DFT results

compound  space group  system  theory  electron work function [eV]
SrPd$_4$Si (0 0 1) surface  #62  -  r2SCAN  3.39
Mg$_3$Ni$_7$As$_4$ (1 0 0) surface  #12  without spin polarization  r2SCAN  4.38
Ca$_3$GaN (1 1 1) surface  #221  -  r2SCAN  3.46
Sc$_2$GeS (10$\bar{1}$4) surface  #166  -  r2SCAN  4.01
Zr$_2$SnC MAX phase (10$\bar{1}$0) surface  #194  -  r2SCAN  3.74
Ta$_4$MoFe (1 0 3) surface  #123  -  r2SCAN  4.69
B27-TiB (2 1 1) surface  -  -  r2SCAN  3.80
ZrIrSi (2 1 0) surface  #62  -  r2SCAN  4.37
Re2Be  I4/mcm  (101) surface  r2SCAN  4.74
V8Co  R-3  (2-1-13) surface  r2SCAN  4.66
LaPt$_2$GaSi (1 1 1) surface  #129  -  r2SCAN  3.78
HgSnBi$_2$ (0 0 1) surface  #59  -  r2SCAN+rVV10  4.32
Co8N  Fm-3m  (111) surface  r2SCAN  5.17
Ti2TaGe2  P4/mbm  (201) surface  r2SCAN  4.46
CoIr$_5$ (1 5 1) surface  #65  -  r2SCAN  5.22
Ti$_5$Te$_8$ (2 0 $\bar{1}$) surface  #12  -  r2SCAN  4.16